Computed values

Within r²SCAN, NbV₂Rh (Ama2) is found to have a spectral extent of optical hyperbolicity of 0.00 eV and a ⟨ε2^inter⟩ (800–2500 nm) of 71.
CaIrB (P6̄m2) was studied in r²SCAN, where its spectral extent of optical hyperbolicity equals 0.37 eV and its ⟨ε2^inter⟩ (800–2500 nm) equals 16.
La3BiTe2 (P-3m1) was studied in r2SCAN+rVV10, where its spectral extent of optical hyperbolicity equals 0.00 eV and its ⟨ε2^inter⟩ (800–2500 nm) equals 3.4.
Within r²SCAN, Ca₃Pd₃Ga₂ (Cmcm) is found to have a spectral extent of optical hyperbolicity of 0.00 eV and a ⟨ε2^inter⟩ (800–2500 nm) of 43.
Within r²SCAN, AgGaAl (P3m1) is found to have a spectral extent of optical hyperbolicity of 0.00 eV and a ⟨ε2^inter⟩ (800–2500 nm) of 72.
Within r²SCAN, Ca₂Ag₃Ge₂ (C2/m) is found to have a spectral extent of optical hyperbolicity of 0.00 eV and a ⟨ε2^inter⟩ (800–2500 nm) of 30.
Within r²SCAN, B19′ ZrCu is found to have a spectral extent of optical hyperbolicity of 0.00 eV and a ⟨ε2^inter⟩ (800–2500 nm) of 49.
Within r²SCAN, Cu₆ZnGe (P6̄m2) is found to have a spectral extent of optical hyperbolicity of 0.00 eV and a ⟨ε2^inter⟩ (800–2500 nm) of 47.
In₃Ga₄Sn₂ (P1̄) was studied in r²SCAN, where its spectral extent of optical hyperbolicity equals 0.00 eV and its ⟨ε2^inter⟩ (800–2500 nm) equals 92.
Y3Zn2Ga7 (Cmmm) was studied in r²SCAN, where its spectral extent of optical hyperbolicity equals 0.00 eV and its ⟨ε2^inter⟩ (800–2500 nm) equals 37.
CaPt₂AlSn (P4/nmm) was studied in r²SCAN, where its spectral extent of optical hyperbolicity equals 0.00 eV and its ⟨ε2^inter⟩ (800–2500 nm) equals 39.
LaAgZn₂ (Pnma) was studied in r²SCAN, where its spectral extent of optical hyperbolicity equals 0.00 eV and its ⟨ε2^inter⟩ (800–2500 nm) equals 45.